Simulation summary

[transition-state theory on optB88-vdW//r2SCAN+rVV10 (no better than guessing on published processes)] clean ruthenium (0001) versus OH-terminated amorphous SiO2 (4.1 OH/nm²), initial uptake of bis(2,4-dimethylpentadienyl)ruthenium after the inhibitor acetylacetone (enol) (100 Pa; a full layer wherever it stays), P_prec = 10 Pa (remark: r2SCAN+rVV10 missed its lab check on sticking probabilities; first steps on ideal surfaces, not a film's selectivity; one patch of a glass that a learned potential made; the limits are for a further step that takes 1 s or no time; the slab has a lower form; this approach missed its lab check on selectivity; uptake on Ru(0001) may be too high; uptake on SiO2 is rough): lower bound on log10 of the ratio of uptake rates, Ru(0001) to SiO2, at 150 °C = -6.8, upper bound of log_10(r_Ru(0001)/r_SiO2), r = uptake rate, at 150 °C = -0.8